Calculated properties

Within HISS, C on O's site next to interstitial H in α-Al2O3 in R-3c (net spin 0 μB at charge +1 and 1 μB at charge 0) (remark: a lower electronic state was found; such values missed their lab check) is found to have a Franck–Condon relaxation energy in charge state +1 after a vertical transition from charge state 0 of 2.08 eV and a Franck–Condon relaxation energy in charge state 0 after a vertical transition from charge state +1 of 5.32 eV.

Within DFT-r2SCAN, interstitial O in monoclinic ZrO2 in P21/c (net spin 0 μB at charge 0 and 1 μB at charge -1) (remark: a lower electronic state was found; one charge is never the lowest (negative U); from an extrapolated curve; such values missed their lab check) is found to have a Franck–Condon relaxation energy in charge state -1 after a vertical transition from charge state 0 of 3.25 eV.

Sr(Hf) in ordered Hf0.5Zr0.5O2 in Pc (net spin 2 μB at charge +2 and 1 μB at charge +1) was studied in DD-r²SCAN (remark: the same atoms are lower as another defect; from an extrapolated curve; such values missed their lab check), where its Franck–Condon relaxation energy in charge state +2 after a vertical transition from charge state +1 equals 1.23 eV and its Huang–Rhys factor for lattice relaxation after the charge-state change +1 → +2, evaluated in charge state +2 equals 38.

Within DD-r²SCAN, Sb(Si)–Sb(Si) in Si-I (net spin 0 μB at charge +2 and 1 μB at charge +1) (remark: the pair isn't bound at some charges; depends on the cell's size; such values missed their lab check) is found to have a Franck–Condon relaxation energy in charge state +2 after a vertical transition from charge state +1 of 0.01 eV, a Huang–Rhys factor for lattice relaxation after the charge-state change +1 → +2, evaluated in charge state +2 of 0.54, an effective phonon energy ħΩ in charge state +2, along the +2/+1 configuration coordinate of 26 meV, a Franck–Condon relaxation energy in charge state +1 after a vertical transition from charge state +2 of 0.01 eV, a Huang–Rhys factor for lattice relaxation after the charge-state change +2 → +1, evaluated in charge state +1 of 0.52 and an effective phonon energy ħΩ in charge state +1, along the +2/+1 configuration coordinate of 23 meV.

B(Si)–P(Si) in low quartz (SiO2) (net spin 1 μB at charge -1 and 0 μB at charge -2, in a metastable form at charge -1) was studied in HISS (remark: one charge is never the lowest (negative U); the pair isn't bound at some charges; such values missed their lab check), where its Franck–Condon relaxation energy in charge state -1 after a vertical transition from charge state -2 equals 3.20 eV and its Franck–Condon relaxation energy in charge state -2 after a vertical transition from charge state -1 equals 3.05 eV.